Simulation summary

Crystal	Space group	Theory	Result
GaFe<sub>2</sub>Y	No. 51	PBEsol+DMFT at 600 K with a fixed double counting	smaller of the magnetic-ion shares of the valence and conduction band edge states in DMFT, taken as 0 when no gap exists or a wide band sets it 0.00 %
α-lithium orthoborate	-	diffusion Monte Carlo on cohesion (with LDA's fixed nodes, against r²SCAN)	DMC correction to E<sub>coh</sub> 0.00 eV atom⁻¹